PBE0 predicts that the point defect V(Mn)^{0} in trigonal lithium manganese nitride Li2MnN2 (P-3m1, no. 164) (45-atom supercell) has a theoretical E_gap (HOMO-LUMO) of 1.063 eV, a total magnetic moment per cell of 20 μ_B and a highest spin magnetic moment among all atomic sites of 3.153 μ_B.
WC gives the point defect Mg(Al) (site 2 of 2) in triclinic indium gallium aluminum antimonide InGa4Al2Sb7 (P1, no. 1) (1 out of 4) a theoretical E_gap (HOMO-LUMO) of 0.000 eV.
DFT (PBEsol) gives the point defect Cu(Zn)^{0} in kesterite-type Cu2ZnSnS4 (32-atom supercell) a theoretical E_gap (HOMO-LUMO) of 0.000 eV.
DFT (PBE) predicts that tetragonal ordered W0.5Mo0.5O3 (P4mm, no. 99) has a theoretical E_gap (HOMO-LUMO) of 0.158 eV.
GFN1-xTB (tight binding) gives the point defect V(Mo)^{0} in 2H-MoSe2 (24-atom supercell) (remark: doubtful: it relaxed to a cell whose proportions differ from the given one's by over 8%) a theoretical E_gap (HOMO-LUMO) of 0.000 eV.
AM05 gives the point defect Ge(S)^{0} in rhombohedral GeS (R3m, no. 160) (32-atom supercell) a theoretical E_gap (HOMO-LUMO) of 0.000 eV.
DFT (PBE) gives the point defect N(O) (4-fold site) in rhombohedral cadmium tin oxide CdSnO3 (R32, no. 155) (doped with 16.7% nitrogen) a theoretical E_gap (HOMO-LUMO) of 0.000 eV.
GFN1-xTB (tight binding) gives the point defect V(Si)^{0} (next to 1 Ge and 3 Si) in orthorhombic ordered Si0.5Ge0.5 (Ama2, no. 40) (32-atom supercell) (remark: doubtful: a label or description may not fit the structure that was computed) a theoretical E_gap (HOMO-LUMO) of 0.000 eV.
DFT (LDA) predicts that a neutral W vacancy in 2H-WSe2 (P63/mmc) (24-atom cell) (remark: doubtful: the moment doesn't fit the electron count, so bands are partly filled on this k-mesh) has a theoretical E_gap (HOMO-LUMO) of 0.000 eV.
DFT (PBEsol) gives the point defect Ni(Co) in tetragonal NbCoSn intermetallic (I-4m2, no. 119) (biaxial ε_∥ = -1.5% on (001), doping level 1/8) a theoretical E_gap (HOMO-LUMO) of 0.000 eV.
DFT (PBE) gives GaAlPSb (P3m1) a theoretical E_gap (HOMO-LUMO) of 0.161 eV and a theoretical largest E_g near the Fermi energy of 0.220 eV.
DFT (PBEsol) gives Hg substituting for In (site 2 of 2) in In2Ga3P5 (R3m) (25% Hg) (remark: doubtful: the moment doesn't fit the electron count, so bands are partly filled on this k-mesh) a theoretical E_gap (HOMO-LUMO) of 0.000 eV.
DFT (PBEsol) gives a neutral Sn-on-Ge antisite (next to 2 Si and 2 Sn) in SnSi2Ge3 (I-4m2) (under +1% of biaxial strain in the (001) plane, 54-atom cell) a theoretical E_gap (HOMO-LUMO) of 0.053 eV.
PBE+D3(BJ) predicts that the point defect N(i)^{0} in pilsenite (Bi4Te3) (28-atom supercell) has a theoretical E_gap (HOMO-LUMO) of 0.000 eV.
r2SCAN+D4 gives the point defect V(As)^{0} in orthorhombic Mg6As2BiSb (Fmm2, no. 42) (30-atom supercell) (remark: doubtful: the moment doesn't fit the electron count, so bands are partly filled on this k-mesh) a theoretical E_gap (HOMO-LUMO) of 0.000 eV.
DFT (PBE) gives a neutral S vacancy in Ge2STe (Cm) (36-atom cell) a theoretical E_gap (HOMO-LUMO) of 0.000 eV.
DFT (PBEsol) predicts that the point defect As(i)^{0} in trigonal ordered AlAs0.5Sb0.5 (P3m1, no. 156) (48-atom supercell) has a theoretical E_gap (HOMO-LUMO) of 0.000 eV.
SCAN gives the point defect Bi(Se) (site 1 of 2) in rhombohedral ordered PbS0.25Se0.75 (R-3m, no. 166) (1 out of 12) a theoretical E_gap (HOMO-LUMO) of 0.000 eV.
HSE06+D3(BJ) predicts that the point defect N(O) (site 2 of 8) in monoclinic ordered Hf0.25Ti0.75O2 (Cm, no. 8) (doped with 12.5% nitrogen) has a theoretical E_gap (HOMO-LUMO) of 2.066 eV, a total magnetic moment per cell of 1 μ_B and a highest spin magnetic moment among all atomic sites of 0.574 μ_B.
HSEsol predicts that P substituting for S in Sn3S2Se4 (P-3m1) (12.5% P) has a theoretical E_gap (HOMO-LUMO) of 0.131 eV, a total magnetic moment per cell of 1 μ_B and a highest spin magnetic moment among all atomic sites of 0.244 μ_B.
hybrid DFT (HSE06) predicts that hexagonal RbSn2AsBr2 (P-6m2, no. 187) (remark: doubtful: the step to a band edge, which was taken from another method's bands, may not hold here) has a theoretical E_gap (HOMO-LUMO) of 0.058 eV.
DFT (PBE) gives the point defect Ga(Zn) (site 1 of 2) in trigonal cadmium zinc oxide CdZn2O3 (P3m1, no. 156) (1 out of 8) a theoretical E_gap (HOMO-LUMO) of 0.000 eV.
DFT (LDA) gives AlSi5Ge6 (Cm) (middle pair) a theoretical E_gap (HOMO-LUMO) of 0.000 eV.
DFT (PBEsol) gives the point defect As(Si) (site 1 of 2) in Si-XII (1 out of 32) a theoretical E_gap (HOMO-LUMO) of 0.000 eV.